First-principles data

Formula & Space group & System & Theory & Remark & Result \\
\hline
orthorhombic Bi$_4$AsO$_4$Te & Cmmm & (201)-oriented surface & r2SCAN & perhaps lowered by a distortion & surface energy γ 0.29 J m⁻² \\
monoclinic GeSi$_7$C$_8$ & C2 & - & r2SCAN & - & incompressibility 223 GPa \\